Simulation summary

Formula; Symmetry; Case; Functional; Remark; Result
reaction of gaseous W(CO)₆ with 2/3 Si₃H₈(g) to give solid WSi₂, 6 CO(g) and 8/3 H₂(g); -; -; RPBE//rev-vdW-DF2; this method missed its lab check, putting depositions too far uphill; "electronic reaction energy 3.35 eV; reaction free energy with each gas at 1 bar (200 °C) -1.34 eV; reaction free energy with each gas at 1 bar (300 °C) -2.23 eV; reaction free energy with each gas at 1 bar (400 °C) -3.10 eV"
monoclinic HfO₂, space group P21/c, with Al on 12.5% and Nb on 12.5% of cation sites; -; zero external stress, random alloy modelled by one Hf₂₄Al₄Nb₄O₆₄ SQS; r²SCAN; not checked against measurements; calculated band gap (counting any defect levels) 3.33 eV
the reaction Mo(N(CH3)2)3N* → Mo(N(CH3)2)3* + N* on Mo/N-terminated β-Mo2N(001); -; -; RPBE//rev-vdW-DF2; no saddle, as the path falls straight to the products; energy of the proposed path's top above the adsorbed reactant 0.99 eV
gas-phase reaction [HfMe4]2 → 2 HfMe4; -; -; ωB97M-V//PBE0-D3(BJ); not checked against measurements; "dissociation enthalpy at 298 K 40.4 kJ/mol; Gibbs energy of reaction at 298 K and 1 bar -20 kJ/mol; Gibbs energy of reaction at 500 K and 1 bar -60 kJ/mol; Gibbs energy of reaction at 700 K and 1 bar -98 kJ/mol"
gaseous Mg(NH2)2⁻; -; doublet, anion of: diamidomagnesium; ωB97X-D3(BJ); -; "Hirshfeld charge on the Mg atom -0.05 e; Hirshfeld charge on each amido ligand -0.48 e; Hirshfeld spin population on the Mg atom 0.87; Hirshfeld spin population on each amido ligand 0.06"
the aqueous cleavage of the Si-N bond of Si(NHSiH3)2F-NHSiH3 (a cluster model of silicon nitride) by water (helped by ethylenediamine); -; 3 further explicit waters, etchant at 1 mol/L, associative path; PBE0-D3(BJ)/SMD//B3LYP-D4; this method missed its lab check; "Gibbs energy of the reactant complex relative to the separated reactants (25 °C) 21.8 kJ/mol; Gibbs energy of the first transition state relative to the separated reactants (Si-O forms, 25 °C) 48.6 kJ/mol; Gibbs energy of the first intermediate relative to the separated reactants (adduct, 25 °C) 29.4 kJ/mol; Gibbs energy of the second intermediate relative to the separated reactants (adduct, 25 °C) 11.0 kJ/mol; Gibbs energy of the third transition state relative to the separated reactants (H transfer, 25 °C) 29.1 kJ/mol; Gibbs energy of the third intermediate relative to the separated reactants (adduct, 25 °C) 14.8 kJ/mol"
AlAs; -; Ti_Al defect, defect charge +1, concentration 1e20 cm⁻³, carrier-phonon scattering not included; r2SCAN + T-matrix and Boltzmann transport; this method missed its lab check on dopants that give free carriers; "mean phonon-defect scattering rate from the mass change alone (0.5 THz) 0.0012 ns⁻¹; mean phonon-defect scattering rate from the mass change alone (1 THz) 0.023 ns⁻¹; mean phonon-defect scattering rate from the mass change alone (1.5 THz) 0.15 ns⁻¹; mean phonon-defect scattering rate from the mass change alone (2 THz) 0.80 ns⁻¹; mean phonon-defect scattering rate from the mass change alone (3 THz) 6.9 ns⁻¹; mean phonon-defect scattering rate from the mass change alone (4 THz) 4.5 ns⁻¹"
a-InGaZnO (In:Ga:Zn = 2:2:1); -; "O atom (bonded to 1 In and 2 Ga; to 2 In and 2 Ga without the defect; 3.77 Å from the defect) at interstitial H (charge +1; as a hydroxyl; nearest metals Ga at 2.3 Å, Zn at 2.6 Å, Ga at 2.9 Å, In at 3.1 Å and Ga at 3.2 Å)"; LAK on r2SCAN geometries; "such values missed their lab check; a learned potential made the glass; includes a lasting rearrangement of the glass"; quadrupole coupling C_Q of ¹⁷O 3.89 MHz
cyclic surface species cyclo[C(CH₂CH₃)(SiI)CHCHCHCH] on the mixed nickel/silicon-terminated NiSi(111) face; -; -; rev-vdW-DF2; this method missed its lab check; formation energy (against CH4(g), SiH4(g), HI(g) and H2(g)) 4.17 eV
Nb₅Pd₄P₄; I4/m; after r2SCAN structural relaxation; r2SCAN + Boltzmann transport with a constant mean free path; this method missed its lab check; "apparent carrier density from the size of the mean Hall coefficient at 295 K 2.02 ×10²² cm⁻³; Hall mobility at 295 K per nm of mean free path 1.33 cm²/(V s)"
an isolated pair of neutral S and Ba atoms; -; lowest electronic state found, relative to the separate atoms; scalar-relativistic CCSD(T); not checked against measurements; "interaction energy (0.4 Å apart) 2894.4 eV; interaction energy (0.45 Å apart) 2107.0 eV; interaction energy (0.5 Å apart) 1581.7 eV; interaction energy (0.6 Å apart) 928.1 eV; interaction energy (0.7 Å apart) 561.9 eV; interaction energy (0.8 Å apart) 363.3 eV"
gaseous TaH2F2; -; name: difluorodihydridotantalum; binary-encounter-Bethe (BEB) theory on Hartree-Fock orbitals with an ωB97M-V threshold; "not checked against measurements; Hartree-Fock's electronic state may differ from DFT's"; "total electron-impact ionization cross section at 10 eV 0.134 Å²; total electron-impact ionization cross section at 12 eV 0.299 Å²; total electron-impact ionization cross section at 15 eV 0.926 Å²; total electron-impact ionization cross section at 20 eV 2.16 Å²; total electron-impact ionization cross section at 30 eV 4.34 Å²; total electron-impact ionization cross section at 50 eV 6.14 Å²"
gas-phase ion-pair formation e⁻ + TeH(tBu) → Te(tBu)⁺ + H⁻ + e⁻; -; -; PBE0-D3(BJ)//ωB97X-D3(BJ); not checked against measurements; thermochemical threshold energy at 0 K 9.97 eV
B-doped (213̄1) twin boundary in hcp Ru; -; interstitial impurity, 1.07 impurity atoms per nm²; PBEsol + Landauer transport; "the same calculation in r2SCAN missed its lab check on pure metals' clean boundaries; may not be converged"; "specific resistance added to the clean boundary's -0.014 fΩ m²; specific resistance 0.753 fΩ m²; mean electron reflection probability 53.2 %; Landauer conductance per area 0.7068 ×10¹⁵ S/m²"
the aqueous equilibrium [Co(C6H6O7)(H2O)3] ⇌ [Co(C6H5O7)(H2O)3]⁻ + H⁺; -; ligand, in any protonation state: citrate; PBE0-D3(BJ)/SMD//B3LYP-D4 with 12 explicit outer waters; "the same calculation in ωB97M-V/SMD missed its lab check; the method's mean absolute error on like measurements is 2.2 log units"; pKa at 25 °C 3.1
gaseous SiMe3(O2CH)⁺; -; doublet, cation of: (formato)trimethylsilane; ωB97X-D3(BJ); -; "shortest Si-C distance (center to ligand) 1.834 Å; longest Si-C distance (center to ligand) 2.432 Å; shortest Si-O distance (center to ligand) 1.795 Å; longest Si-O distance (center to ligand) 1.877 Å; smallest C-Si-C angle 91 degrees; largest C-Si-C angle 126 degrees"
HfO₂:(Lu,Nb) in the polar Pca2₁ phase, on 12.5% and 12.5% of cation sites respectively; -; zero stress, single Hf₂₄Lu₄Nb₄O₆₄ SQS, single domain, axis 1 ∥ long axis, axis 3 ∥ P (fluorite reference); r2SCAN+rVV10; not checked against measurements; "piezoelectric constant e33 -1.47 C/m²; piezoelectric constant e31 -1.92 C/m²; piezoelectric constant e32 -1.60 C/m²; piezoelectric constant e15 -0.29 C/m²; piezoelectric constant e24 0.74 C/m²"
bare α-quartz SiO2(0001), closed by siloxane bridges; -; gain peak (mostly the antisymmetric C-H stretch of CH3 bonded to C) in the infrared difference spectrum (after less before, reacting groups only, field normal to the surface, 20 cm-1 line width) of the step Hf(NEtMe)4 → Hf(NEtMe)3* + NEtMe*, lateral cell size 1.4 nm²; r2SCAN+rVV10; "not checked against measurements; the product may have lower forms"; infrared intensity gained (per cell, as that of one line of the same height) 21 km/mol
monoclinic Ga₂O₃; -; Ge_Ga-V_O, charge +1, on the O site with 3 Ga at 1.84 to 1.94 Å and the Ga site with 4 O at 1.84 to 1.87 Å, atom: O with 1 Ge at 1.84 Å and 2 Ga at 1.88 to 2.00 Å, 1.8 Å from the defect; r2SCAN ΔSCF; such values missed their lab check; "core-level O 1s binding-energy shift (relative to the same site in the perfect crystal) 0.52 eV; core-level O 1s binding-energy shift (relative to the mean over O's sites in the perfect crystal) 0.64 eV; initial-state part of the O 1s shift (relative to the same site in the perfect crystal) 0.76 eV; final-state (screening) part of the O 1s shift (relative to the same site in the perfect crystal) -0.24 eV"
interstitial H in amorphous In-Ga-Zn-O with an In:Ga:Zn atomic ratio of 1:3:6; -; 154-atom model no. 1; HISS + transition-state theory with r2SCAN prefactors; "a learned potential made the glass; the activation energy is too high, to judge by measurements"; "log10 of the defect's diffusivity in cm²/s (at 100 °C, Fermi level at the conduction band minimum, with trapping at charge -1) -19.4; log10 of the defect's diffusivity in cm²/s (at 200 °C, Fermi level at the conduction band minimum, with trapping at charge -1) -15.6; log10 of the defect's diffusivity in cm²/s (at 300 °C, Fermi level at the conduction band minimum, with trapping at charge -1) -13.1; log10 of the defect's diffusivity in cm²/s (at 400 °C, Fermi level at the conduction band minimum, with trapping at charge -1) -11.4"
wurtzite ZnO; P63mc; Na on Zn's site next to a vacancy of O, charge -1; r²SCAN; the vacancy's electrons may be shared out unevenly; Bader charge of Zn (mean over 2 atoms 4.1 Å from the defect's centre) 1.27 e
reduced-density amorphous InGaZnO₄ (ρ = 5.53 g cm⁻³); -; "O atom (neighbours Zn at 2.00 Å (which has 4 O), Zn at 2.04 Å (4 O), In at 2.14 Å (5 O), In at 2.20 Å (4 O); 3.53 Å from the defect) at an O vacancy holding one H (charge 0; as H on metal; the missing O was bonded to 3 In and 1 Zn; nearest metals In at 1.8 Å, Zn at 2.2 Å, In at 2.5 Å, In at 2.7 Å and In at 2.8 Å)"; r²SCAN; "a learned potential made the glass; it may ionize in a larger cell; this form is never the stable one in HSE06"; "net s spin on the atom (in its PAW sphere) 0.010 electrons; net p spin on the atom (in its PAW sphere) 0.072 electrons"
dissociation of gaseous CH₂=CF into CH₂C and F; -; parent molecule: 1-fluorovinyl radical; PBE0-D3(BJ)//ωB97X-D3(BJ); not checked against measurements; bond dissociation energy at 0 K 4.16 eV
Si(100)-(2×1):F with one F on each dimer atom; -; etch step (*Si)2(*SiF)Si• + PF5(g) → (*Si)2(*SiF)SiF + PF4(g) (the dangling bond taking F from PF5), lateral cell area of 1.18 nm²; rev-vdW-DF2//r2SCAN+rVV10; "r2SCAN+rVV10 missed its lab check on barriers; includes a rearrangement after desorption; its electronic state is in doubt; semilocal DFT tends to lower or remove radicals' barriers; the path was followed in a higher electronic state"; overall barrier (largest rise from any state to a later one, desorption included) 0.59 eV
metathesis reaction WF₆ + BCl₃ → WClF₅ + BCl₂F in the gas phase; -; -; ωB97X-D3(BJ); -; "transition-state entropy at 298 K and 1 bar (relative to the separated reactants, singlet path, step 2 of 2) -157.5 J/(mol K); zero-point contribution to the transition-state enthalpy (relative to the separated reactants, singlet path, step 2 of 2) 4.0 kJ/mol"
a-InGaZnO (In:Ga:Zn = 3:1:2); -; In atom (bonded to 6 O at 2.08 to 2.37 Å), pristine, quenched model 2; LAK on r2SCAN geometries; "such values missed their lab check, which had only other elements; a learned potential made the glass"; quadrupole coupling C_Q of ¹¹⁵In 177 MHz
a-InZnO (In:Zn = 2:1); -; "O atom (bonded to 3 In and 1 Zn; 2.79 Å from the defect) at interstitial H (charge -1; as H on metal; nearest metals In at 1.8 Å, In at 1.9 Å, Zn at 2.9 Å, In at 3.0 Å and Zn at 3.4 Å)"; LAK on r2SCAN geometries; "such values missed their lab check; a learned potential made the glass; usually not the lowest form at this charge"; quadrupole coupling C_Q of ¹⁷O -2.72 MHz
substitutional copper on an zirconium site in a-ZrB₂; -; site average; PBEsol on r2SCAN geometries; "not checked against measurements; a learned potential made the glass; some hops differ from the host atom's; some hops end in hardly any well; sites were chosen for an easy hop of the host's atom"; activation energy of the vacancy hop relative to Zr's own (barrier difference less binding) -0.88 eV
4H-SiC; -; O_C-Ti_Si, 4H, q = 0, Cs symmetry; RPBE at r2SCAN's lattice; the ground state's spin is unsure; mean distance from O to 2 Si neighbours (for the defect's O) 1.708 Å
beta-Si₃N₄; -; Y_Si defect, charge-state-specific ground-state geometry; DD-r2SCAN; not checked against measurements; "relaxation volume (charge +1, Fermi level at the valence band top) 8.1 Å³; relaxation volume (charge +1, Fermi level at the conduction band bottom) 10.4 Å³"
monoclinic HfO2; P21/c; Re on Hf's site, net spin 0 μB at charge +3 and 1 μB at charge +2; HISS; such values missed their lab check; "relaxation energy (charge +3, from the geometry of charge +2) 0.95 eV; Huang Rhys factor (charge +3, from the geometry of charge +2) 21; effective phonon energy (charge +3, along the +3/+2 configuration coordinate) 38 meV; relaxation energy (charge +2, from the geometry of charge +3) 1.03 eV; Huang Rhys factor (charge +2, from the geometry of charge +3) 23; effective phonon energy (charge +2, along the +3/+2 configuration coordinate) 38 meV"
Rh; Fm3̄m; (100) biaxial tension, equal in-plane strains, zero out-of-plane normal stress; r²SCAN; run without spin, though a magnetic state lies lower at the highest stress; "strain normal to the plane (at 0.8% biaxial strain) -0.7 %; strain normal to the plane (at 2% biaxial strain) -1.7 %; strain normal to the plane (at 4% biaxial strain) -3.5 %; strain normal to the plane (at 6% biaxial strain) -5.3 %"